Simulation summary

We ran HSE06+SOC on ThSiS (space group #139) and found that its undoped Seebeck coefficient (300 K) is 57 μV/K, its undoped Seebeck coefficient (600 K) is 70 μV/K and its undoped Seebeck coefficient (900 K) is 55 μV/K.

When SrCa$_{3}$Se$_{4}$ (space group #123) (T = 600 K) is calculated with r²SCAN+rVV10, the lattice thermal conductivity (a) is 5.6 W/(m K), the lattice thermal conductivity (b) is 5.6 W/(m K) and the lattice thermal conductivity (c) is 3.9 W/(m K).

When holes in CrVO4-type InPO$_{4}$ (space group #63) is calculated with r²SCAN+SOC, the highest power factor over relaxation time (300 K) is 5.3 ×10¹⁰ W/(m K² s), the highest power factor over relaxation time (600 K) is 18 ×10¹⁰ W/(m K² s) and the highest power factor over relaxation time (900 K) is 31 ×10¹⁰ W/(m K² s).

We ran r2SCAN meta-GGA on DyAsSe (space group #62) (T = 300 K) (remark: metallic, and in good metals electrons carry most of the heat; the lattice part leaves out scattering by electrons, so may be too high) and found that its lattice thermal conductivity is 5.8 W/(m K), its isotopically pure lattice thermal conductivity is 6.0 W/(m K), its lattice thermal conductivity in 100 nm grains is 4.5 W/(m K), its lattice thermal diffusivity is 3.3 mm²/s, its isochoric heat capacity is 1.79 MJ/(m³ K) and its heat capacity weighted anharmonic linewidth percent of frequency is 0.72.